Formula, Space group, Theory, Remark, Result
PbSi₄Ge₅, No. 119, SevenNet-0 (machine-learned potential), -, stiffness matrix element C11 88.76 GPa; stiffness matrix element C12 42.87 GPa; stiffness matrix element C13 46.68 GPa; stiffness matrix element C33 75.34 GPa; stiffness matrix element C44 -2.13 GPa
TaSiGe₂, No. 160, PET-MAD-S 1.6 (machine-learned potential), -, stiffness matrix element C11 80.47 GPa; stiffness matrix element C12 45.01 GPa; stiffness matrix element C13 73.22 GPa; stiffness matrix element C33 152.0 GPa; stiffness matrix element C44 -6.67 GPa
wurtzite CuH, -, SevenNet-0 (machine-learned potential), -, stiffness matrix element C11 107.4 GPa; stiffness matrix element C12 113.8 GPa; stiffness matrix element C13 132.4 GPa; stiffness matrix element C33 31.17 GPa; stiffness matrix element C44 3.27 GPa
AgCu₂Ga, No. 216, PET-OMat-S (machine-learned potential), -, stiffness matrix element C11 105.4 GPa; stiffness matrix element C12 107.1 GPa; stiffness matrix element C44 54.11 GPa
ordered Na₀.₅Li₀.₅S, No. 194, PET-OMat-S (machine-learned potential), -, stiffness matrix element C11 22.56 GPa; stiffness matrix element C12 60.69 GPa; stiffness matrix element C13 3.50 GPa; stiffness matrix element C33 70.43 GPa; stiffness matrix element C44 2.44 GPa
Pb, Im-3m, SevenNet-0 (machine-learned potential), doubtful: the cell is unstable against strain in DFT, stiffness matrix element C11 34.44 GPa; stiffness matrix element C12 35.45 GPa; stiffness matrix element C44 10.10 GPa
rock-salt VH, Fm-3m, r²SCAN, doubtful: the cell is unstable against strain in DFT, stiffness matrix element C11 110.7 GPa; stiffness matrix element C12 262.8 GPa; stiffness matrix element C44 -110.8 GPa
Na4MnN2S, P4/mmm, MACE-MPA-0 (machine-learned potential), -, stiffness matrix element C11 121.8 GPa; stiffness matrix element C12 32.05 GPa; stiffness matrix element C13 7.35 GPa; stiffness matrix element C33 45.79 GPa; stiffness matrix element C44 -45.60 GPa
PbSiN2, P3m1, MACE-MPA-0+D3(BJ) (machine-learned potential), -, stiffness matrix element C11 191.9 GPa; stiffness matrix element C12 70.51 GPa; stiffness matrix element C13 7.04 GPa; stiffness matrix element C33 19.42 GPa; stiffness matrix element C44 -2.19 GPa
NbZr2TiO8, I-4, SevenNet-0 (machine-learned potential), -, stiffness matrix element C11 -66.54 GPa; stiffness matrix element C12 458.7 GPa; stiffness matrix element C13 76.80 GPa; stiffness matrix element C33 224.5 GPa; stiffness matrix element C44 16.51 GPa
CoPd, Pm-3m, GGA-PBE, doubtful: the cell is unstable against strain in DFT, stiffness matrix element C11 125.6 GPa; stiffness matrix element C12 191.8 GPa; stiffness matrix element C44 105.9 GPa
PdNi2, P63/mmc, PET-OMat-S (machine-learned potential), -, stiffness matrix element C11 198.6 GPa; stiffness matrix element C12 260.4 GPa; stiffness matrix element C13 74.80 GPa; stiffness matrix element C33 356.0 GPa; stiffness matrix element C44 11.93 GPa